First-principles data

Q: What does r2SCAN meta-GGA give for trigonal Te₃S (P3₁21, No. 152) (temperature: 300, carriers: electrons, doping: 19)?
A: The ratio of the maximum n-type power factor along the best axis to the worst-axis power factor at the same carrier concentration (AMSET, 300 K) is 1.1, the maximum figure of merit zT under electron doping at 300 K using an assumed lattice thermal conductivity is 0.37, the electron deformation potential is 2.0 eV and the ε_∞ (AMSET input) is 17.4.

Q: What does r2SCAN meta-GGA give for tetragonal HfTaN (P4/nmm, No. 129)?
A: The magnetic moment per atom is 0.00 μB per atom.

Task: estimate the r2SCAN meta-GGA result for the (171) surface of Bi4Ti3O12 (Aea2).
Answer: surface energy γ 0.92 J/m^2

Q: What does phonons alone in r2SCAN, at 300 K give for rhombohedral Sc₆ZrN₇ (R3̄, No. 148)?
A: The electron mean free path λ at 300 K (r2SCAN) is 20.6 nm.

Q: What does r2SCAN meta-GGA give for rhombohedral LiPd₂ (R3̄m, No. 166)?
A: The E_f is -0.26 eV per atom.

Q: What does r2SCAN+rVV10 give for rhombohedral MgCdTe₂ (R3m, No. 160)?
A: The cell volume per atom is 34.0 Å³/atom.

Q: What does PBEsol, with independent particles give for cubic Nb₆InSn (Pm3̄, No. 200) (gap: HSE06)?
A: The thickness needed to block 193 nm light to OD 3 is 46 nm, the index of refraction of the film at 193 nm is 1.51 and the film extinction coefficient at 193 nm is 2.33.

Q: What does r2SCAN meta-GGA give for tetragonal FeBe₄ (I4/m, No. 87)?
A: The highest magnetic moment on any atom is 1.80 μB, the saturation magnetisation μ_0M_s is 0.00 T, the absolute DOS spin polarization at E_F is 0.00 % and the magnetic energy difference ΔE = E_other − E_FM (lowest-energy other order) is -43 meV per magnetic atom.

Q: What does r2SCAN meta-GGA give for triclinic CuHfZr₃Ta₃O₁₆ (P1, No. 1)?
A: The computed energy gap is 0.46 eV.

Q: What does r2SCAN+rVV10 give for tetragonal NbV₃O₁₀ (I4/mmm, No. 139)?
A: The cell volume per atom is 12.2 Å³/atom.

Q: What does r2SCAN meta-GGA give for tetragonal Ga₄Si (I4/m, No. 87)?
A: The E_f is 0.28 eV per atom.

Task: estimate the HSE06, on the structure from r2SCAN result for Gd5Sc3O12 (P-1).
Answer: electronic contribution to the dielectric constant 4.17

Task: estimate the r2SCAN+rVV10 result for Cu2ZnS6 (Pnnm).
Answer: E_f -0.30 eV per atom

Task: estimate the r2SCAN meta-GGA result for tetragonal TiMoGeSi₃ (P4mm, No. 99).
Answer: elastic shear modulus 129 GPa and Young's modulus of elasticity 308 GPa

Task: estimate the Boltzmann equation in r2SCAN, with Ge's mass set to 27 result for monoclinic Al₂GeO₅ (C2/c, No. 15) (temperature: 300, mass of: Ge, mass: 27.0).
Answer: directionally averaged κ_L at 300 K from the r2SCAN phonon BTE with one element's mass altered 19.29 W/(m·K), largest eigenvalue of κ_lat (r2SCAN, phonon BTE, T = 300 K, one element's mass altered) 21.14 W/(m·K), lattice thermal conductivity along the least conductive direction at 300 K (BTE, r2SCAN, one element's atomic mass modified) 17.38 W/(m·K), κ_L,max/κ_L,min at 300 K (r²SCAN, BTE, mass of one element modified) 1.22, direction-averaged κ_L at 300 K without isotope scattering (r2SCAN phonon BTE, modified atomic mass for one element) 19.38 W/(m·K) and average frequency-normalised phonon broadening at 300 K from Boltzmann transport in r2SCAN with a modified mass for one element 0.95 %

Task: estimate the the Boltzmann equation for a metal (on r2SCAN's electron-phonon coupling, with PBEsol's spin-orbit correction) result for monoclinic Sc₅AsTe₅ (C2/m, No. 12).
Answer: electron mean free path λ at 300 K (r2SCAN, with any SOC correction) 6.7 nm, resistivity due to phonon scattering at 300 K, calculated with the r2SCAN functional and any correction for spin-orbit interaction 40.32 micro-ohm cm, line resistivity at 8 nm linewidth and 300 K (square cross-section, r2SCAN with any spin-orbit coupling correction) 54.4 micro-ohm cm, Drude momentum relaxation time of electrons at 300 K in r2SCAN, with any spin-orbit coupling correction included 13.7 fs, resistivity anisotropy ρ_max/ρ_min 1.34 and minimum eigenvalue of the electron-phonon resistivity tensor ρ_e-ph at 300 K 35.86 micro-ohm cm

Task: estimate the r2SCAN meta-GGA result for hexagonal Hf₂S (P6₃/mmc, No. 194).
Answer: magnetic moment per atom 0.00 μB per atom

Q: What does Boltzmann equation in PET-MAD, on a structure that the potential relaxed and DFT didn't give for orthorhombic MgTeO₄ (Cmmm, No. 65) (temperature: 300)?
A: The orientationally averaged κ_ph at T = 300 K from the BTE with MLIP force constants is 29.37 W/(m·K), the lattice thermal conductivity along the most conductive direction at 300 K from the Boltzmann transport equation with a machine-learned potential is 47.04 W/(m·K), the LTC in the most thermally resistive direction at 300 K from the phonon Boltzmann equation with MLIP force constants is 11.31 W/(m·K), the MLIP-based Boltzmann-transport lattice thermal conductivity anisotropy (highest/lowest direction) at 300 K is 4.16, the κ_L,avg (300 K, isotopically pure, BTE, MLIP) is 30.34 W/(m·K) and the phonon ⟨Γ/ω⟩ at 300 K (MLIP, BTE) is 1.06 %.

Task: estimate the DD-r2SCANH with spin-orbit coupling result for tetragonal MgAl₂Se₄ (I4̄2m, No. 121).
Answer: computed energy gap 3.81 eV

Task: estimate the r2SCAN, Reuss's bound at 300 K result for tetragonal WRe₄Al₄ (I4/mmm, No. 139).
Answer: r2SCAN-calculated K_Reuss at 300 K 236.1 GPa

In the lab, SiO2 (alpha, P3121) shows a formation enthalpy of -910.94 kJ/mol, or -3.1471 eV/atom (298 K).
Task: estimate the r2SCAN meta-GGA result for monoclinic SiO₂ (C2/m, No. 12).
Answer: E_f -2.73 eV per atom

Task: estimate the r2SCAN meta-GGA result for tetragonal MgInAlGeAs₄ (I4̄, No. 82).
Answer: E_f -0.42 eV per atom

Q: What does r2SCAN+rVV10 give for the (0001) surface of NaPt2S3 (P63mc)?
A: The surface energy γ is 0.35 J/m^2.

Task: estimate the r2SCAN meta-GGA result for trigonal ScAl₃Se₆ (P3̄1c, No. 163).
Answer: elastic shear modulus 11 GPa and Young's modulus of elasticity 27 GPa

Q: What does r2SCAN meta-GGA give for cubic Sc₃BiN(110) (Pm3̄m, No. 221)?
A: The surface energy γ is 1.06 J/m^2.

Task: estimate the r2SCAN+rVV10 result for monoclinic K₂InGaSn₄(112) (Cc, No. 9) (remark: may be polar).
Answer: surface energy γ 0.62 J/m^2

Q: What does r2SCAN meta-GGA give for trigonal Zr₆CO₂ (P3̄1m, No. 162)?
A: The elastic shear modulus is 68 GPa and the Young's modulus of elasticity is 180 GPa.

Q: What does ensemble Monte Carlo (on r2SCAN's valleys corrected by HSE06) give for rhombohedral CaMgTe₂ (R3̄m, No. 166) (bands: hse06, direction: fastest, kelvin: 300, field: 100, length: 50)?
A: The electron v_d,max is 1.28 10⁷ cm/s, the applied field needed to bring electrons to 90% of their highest drift velocity is 72 kV/cm, the field strength at which the electron drift velocity v_d peaks is 110 kV/cm, the percentage fall in electron velocity from its maximum on doubling the field is 23 %, the v_drift (electrons, F = 100 kV/cm) is 1.27 10⁷ cm/s and the mean electron energy ⟨E⟩ (F = 100 kV/cm) is 0.157 eV.

In the lab, CaB2O4 (Pbcn) shows a formation enthalpy of -2031 kJ/mol (298 K).
Q: What does r2SCAN meta-GGA give for calciborite (CaB₂O₄) (Pccn, No. 56)?
A: The E_f is -2.93 eV per atom.

Q: What does r2SCAN+rVV10, for the best-conducting or the mean polarisation give for monoclinic CuMg₂Se₆ (P2₁/c, No. 14)?
A: The energy of the lowest-lying plasmon mode for the most conducting or the mean polarization is 1.02 eV.

Q: What does r2SCAN meta-GGA give for monoclinic LuCu₆Ta₇O₂₂(111̄) (C2, No. 5)?
A: The surface energy γ is 1.01 J/m^2.

Task: estimate the r2SCAN+U result for rhombohedral Dy₇ScMo₆O₃₀ (R3̄, No. 148) (NSP calculation).
Answer: cell volume per atom 11.9 Å³/atom